compound  space group  system  functional  remark  result
RuIr  P-3m1  -3% biaxial strain in the (0001) plane  PBEsol  doubtful: the average over energy may be far from the value at the Fermi level itself, and can even change the other way  mean density of states in a window of roughly ±0.2 eV centred on E<sub>F</sub> 0.880 states/eV per atom
Pt4 Ti3  I4/mmm  -  LDA  -  mean density of states in a window of roughly ±0.2 eV centred on E<sub>F</sub> 0.763 states/eV per atom
Ag8 Cu1  C2/m  -  r²SCAN  -  mean density of states in a window of roughly ±0.2 eV centred on E<sub>F</sub> 0.234 states/eV per atom
SrAlBi2  P4/mmm  -  WC  -  mean density of states in a window of roughly ±0.2 eV centred on E<sub>F</sub> 0.416 states/eV per atom; average Fermi velocity 8.237 10⁵ m/s